DFT results

r2SCAN predicts that ordered Mg₂.₅Cd₀.₅Ga (space group Amm2, No. 38) has an enthalpy of formation of -0.09 eV/atom. r2SCAN gives BaBiO₆Rh (space group P312, No. 149) (remark: doubtful: it includes the strain energy of another functional's geometry) an enthalpy of formation of -1.42 eV/atom. revTPSS gives Mg₄O₅Sr (space group C2/m, No. 12) (remark: doubtful: it includes the strain energy of another functional's geometry) an enthalpy of formation of -2.64 eV/atom. LDA gives AlCsSe₂ (space group C2/c, No. 15) (remark: doubtful: it includes the strain energy of another functional's geometry) an enthalpy of formation of -1.16 eV/atom.